First-principles data

Calculations on the gas-phase dissociative electron attachment e⁻ + GaMe2(OAc) → GaMe(OAc)⁻ + CH3 with ωB97M-V//ωB97X-D3(BJ) (remark: not checked against measurements) yield a thermodynamic threshold (T = 0 K) of 1.82 eV. With B2GP-PLYP-D3(BJ)//ωB97X-D3(BJ), we obtain for the gas-phase dissociative ionization e⁻ + Ir(MeCp)(CO)2 → Ir(MeCp)(CO)⁺ + CO + 2 e⁻ (remark: not checked against measurements) a thermodynamic threshold (T = 0 K) of 9.91 eV.